1. Ni3HgGaS2 (space group R-3m, No. 166): r2SCAN meta-GGA (remark: the magnetic order is undecided) net magnetic moment μ 0.00 μB/atom
2. CuBeSi (space group P4/nmm, No. 129): r2SCAN meta-GGA net magnetic moment μ 0.00 μB/atom
3. ordered GeBr0.5Cl3.5 (space group Pm, No. 6): rev-vdW-DF2 net magnetic moment μ 0.00 μB/atom
4. Cd(NO3)Cl (space group Pc, No. 7): r2SCAN+rVV10 net magnetic moment μ 0.00 μB/atom
5. BaIr2B2 (space group Fddd): r2SCAN meta-GGA net magnetic moment μ 0.00 μB/atom
6. scandium aluminate (ScAlO3) (space group R3m, No. 160): r2SCAN meta-GGA net magnetic moment μ 0.00 μB/atom
7. BaCa2GeF2 (space group P-3m1, No. 164): r2SCAN meta-GGA net magnetic moment μ 0.00 μB/atom
8. V2Mo2Os (space group R-3m): r2SCAN meta-GGA net magnetic moment μ 0.00 μB/atom
9. Li2ThN2 (space group P-3m1, No. 164): HSE06 hybrid DFT net magnetic moment μ 0.00 μB/atom
10. mercurous sulphate (Hg2SO4) (space group C2/c, No. 15): r2SCAN+rVV10 net magnetic moment μ 0.00 μB/atom
11. chalcopyrite-type ZGP: HSE06 hybrid DFT net magnetic moment μ 0.00 μB/atom
12. Y2MnH6 (space group Fm-3m, No. 225): r2SCAN meta-GGA net magnetic moment μ 0.07 μB/atom
13. KAsS2 (space group C2/c, No. 15): r2SCAN+rVV10 net magnetic moment μ 0.00 μB/atom
14. PtPbBi (space group P2_13, No. 198): r2SCAN+rVV10 net magnetic moment μ 0.00 μB/atom
15. K3NaSr4Bi4 (space group P-3m1, No. 164): r2SCAN meta-GGA net magnetic moment μ 0.00 μB/atom
16. LuThSb2Te2 (space group P4mm, No. 99): r2SCAN+rVV10 net magnetic moment μ 0.00 μB/atom
17. pyrochlore sodium antimonate: r2SCAN meta-GGA net magnetic moment μ 0.00 μB/atom
18. IrPdBe2 (space group Fm-3m, No. 225): r2SCAN meta-GGA net magnetic moment μ 0.00 μB/atom
19. Na2MgF4 (space group I4/mmm, No. 139): r2SCAN meta-GGA net magnetic moment μ 0.00 μB/atom
20. YMgSn (space group Pnma, No. 62): r2SCAN meta-GGA net magnetic moment μ 0.19 μB/atom
21. indium monosulfide (InS) (space group Pnnm, No. 58): r2SCAN meta-GGA net magnetic moment μ 0.00 μB/atom
22. Pa2HO3 (space group P-4m2, No. 115): r2SCAN meta-GGA net magnetic moment μ 0.49 μB/atom
23. tin(IV) selenide (SnSe2) (space group P4_2/nmc, No. 137): HSE06+D3 net magnetic moment μ 0.00 μB/atom
24. Sr4As2O (space group I4/mmm, No. 139): HSE06 hybrid DFT net magnetic moment μ 0.00 μB/atom